Simulation summary

When the reaction Si-O + HCl → Si-Cl + H-O of one molecule with one Si-O bond in Si28B6P4O75 glass (a borophosphosilicate with Si, B and P in the atomic proportions 14:3:2) (attack on the Si of an SiO4 unit at one 1.62 Å bond chosen for a low saddle point, leaving O shared by 2 Si with a bridging angle of 137°) is calculated with transition-state theory on r2SCAN+rVV10 (remark: not checked against measurements; the glass is a bond-switching model; rough, as the saddle's unstable mode wasn't resolved; a higher saddle may lie on the way; no tunnelling or back reaction), the log10 of the prefactor in s⁻¹ (including the zero-point term, 900 °C) is 11.8.